Computed values

Compound	Symmetry	System	lab value	Method	Result
W2TeSe3	P-6m2	-	-	an independent-particle absorption spectrum (r²SCAN, shifted to HSE06's gap)	calculated height of the onset of absorption above the band gap 0.41 eV; birefringence at 589 nm 1.367; refractive index at 589 nm 4.12
AgCuF5	C2/c	gap: HSE06, wavelength: 193, thickness: 500	-	an independent-particle absorption spectrum (r²SCAN, shifted to HSE06's gap)	calculated height of the onset of absorption above the band gap 0.10 eV; refractive index at 193 nm 1.12; birefringence at 193 nm 0.474
InSnAsSe	P3m1, No. 156	-	-	an independent-particle absorption spectrum (r²SCAN+rVV10, shifted to HSE06's gap)	calculated height of the onset of absorption above the band gap 0.16 eV; birefringence at 589 nm 0.715; refractive index at 589 nm 3.76
Ta2O3Br3	Pmmm, No. 47	gap: G0W0, wavelength: 589, thickness: 500	-	an independent-particle absorption spectrum (r²SCAN, shifted to G0W0's gap)	calculated height of the onset of absorption above the band gap 0.12 eV; refractive index at 589 nm 2.04; birefringence at 589 nm 0.236
Fe3O4	P4_1, No. 76	gap: own, wavelength: 700, thickness: 300	Fe3O4 (magnetite, Fd-3m): refractive index 2.42 (visible)	r²SCAN+U	calculated height of the onset of absorption above the band gap 0.10 eV; calculated Kane energy of the transition across the least direct gap 0.00 eV; refractive index at 700 nm 2.20; birefringence at 700 nm 0.141
Ba2ZrTeO6	Fm-3m	-	-	an independent-particle absorption spectrum (r²SCAN, shifted to HSE06's gap)	calculated height of the onset of absorption above the band gap 0.05 eV; birefringence at 589 nm 0.000; refractive index at 589 nm 2.39
NaIn2GaSe3	Pnnm, No. 58	-	-	an independent-particle absorption spectrum (r²SCAN, shifted to HSE06's gap)	calculated height of the onset of absorption above the band gap 0.07 eV; birefringence at 589 nm 0.423; refractive index at 589 nm 3.48
Lu2ZnS4	Fd-3m, No. 227	-	-	an independent-particle absorption spectrum (r²SCAN+rVV10, shifted to HSE06's gap)	calculated height of the onset of absorption above the band gap 1.51 eV; birefringence at 589 nm 0.000; refractive index at 589 nm 2.55
Bi3RuO7	P-1	gap: HSE06, wavelength: 193, thickness: 500	-	an independent-particle absorption spectrum (r²SCAN, shifted to HSE06's gap)	calculated height of the onset of absorption above the band gap 0.29 eV; refractive index at 193 nm 2.43; birefringence at 193 nm 0.333
YGeSiH4BrF2	P2/m, No. 10	-	-	an independent-particle absorption spectrum (r²SCAN, shifted to HSE06's gap)	calculated height of the onset of absorption above the band gap 0.18 eV; birefringence at 589 nm 0.370; refractive index at 589 nm 1.91
Mg2Zn5Al2(Br2Cl)2(OH)14F4	P-1	-	-	an independent-particle absorption spectrum (r²SCAN+rVV10, shifted to HSE06's gap)	calculated height of the onset of absorption above the band gap 0.23 eV; birefringence at 589 nm 0.620
K2NiTe2	Immm, No. 71	-	-	an independent-particle absorption spectrum (r²SCAN+rVV10, shifted to HSE06's gap)	calculated height of the onset of absorption above the band gap 1.44 eV; birefringence at 589 nm 1.116; refractive index at 589 nm 2.71
GeSe2	Ibam, No. 72	-	GeSe2 (phase not stated): refractive index 2.65 (at 589 nm, least principal value)	an independent-particle absorption spectrum (r²SCAN+D4, shifted to HSE06's gap)	calculated height of the onset of absorption above the band gap 0.80 eV; birefringence at 589 nm 0.348; refractive index at 589 nm 2.60
Ti5WO13	C2, No. 5	gap: HSE06, wavelength: 589, thickness: 500	-	an independent-particle absorption spectrum (r²SCAN, shifted to HSE06's gap)	calculated height of the onset of absorption above the band gap 0.37 eV; refractive index at 589 nm 2.54; birefringence at 589 nm 0.111
Pb2TiO4	P42/mbc	-	-	an independent-particle absorption spectrum (r²SCAN, shifted to HSE06's gap)	calculated height of the onset of absorption above the band gap 0.36 eV; birefringence at 589 nm 0.036; refractive index at 589 nm 2.52
Ca6NbO8	Cmmm, No. 65	gap: G0W0, wavelength: 589, thickness: 500	-	an independent-particle absorption spectrum (r²SCAN, shifted to G0W0's gap)	calculated height of the onset of absorption above the band gap 1.15 eV; refractive index at 589 nm 2.03; birefringence at 589 nm 0.359
layered LiNbO2	-	-	-	an independent-particle absorption spectrum (r²SCAN, shifted to HSE06's gap)	calculated height of the onset of absorption above the band gap 0.00 eV; birefringence at 589 nm 1.356; refractive index at 589 nm 3.13
MgBeTi2V2O8	Cmc2_1, No. 36	-	-	r²SCAN+U	calculated height of the onset of absorption above the band gap 0.02 eV; birefringence at 589 nm 0.570; refractive index at 589 nm 1.41
HfSn6S8	Fm-3m, No. 225	-	-	an independent-particle absorption spectrum (r²SCAN, shifted to HSE06's gap)	calculated height of the onset of absorption above the band gap 0.14 eV
LaTa7O19	P-6c2, No. 188	-	-	an independent-particle absorption spectrum (r²SCAN, shifted to HSE06's gap)	calculated height of the onset of absorption above the band gap 0.27 eV; birefringence at 589 nm 0.076; refractive index at 589 nm 2.22
ZnTaNbO6	P1, No. 1	gap: HSE06, wavelength: 589, thickness: 500	-	an independent-particle absorption spectrum (r²SCAN, shifted to HSE06's gap)	calculated height of the onset of absorption above the band gap 0.25 eV; refractive index at 589 nm 2.07; birefringence at 589 nm 0.235
CuAlGeSiAs4	I-4	gap: HSE06, wavelength: 193, thickness: 500	-	an independent-particle absorption spectrum (r²SCAN, shifted to HSE06's gap)	calculated height of the onset of absorption above the band gap 0.29 eV; refractive index at 193 nm 1.67; birefringence at 193 nm 0.029
Ba3Lu4O9	R32, No. 155	-	-	an independent-particle absorption spectrum (r²SCAN, shifted to HSE06's gap)	calculated height of the onset of absorption above the band gap 0.09 eV; birefringence at 589 nm 0.041; refractive index at 589 nm 2.00
Cs2LiTaO4	Pca2_1, No. 29	gap: HSE06, wavelength: 470, thickness: 500	-	an independent-particle absorption spectrum (r²SCAN, shifted to HSE06's gap)	calculated height of the onset of absorption above the band gap 0.62 eV; refractive index at 470 nm 1.81; birefringence at 470 nm 0.002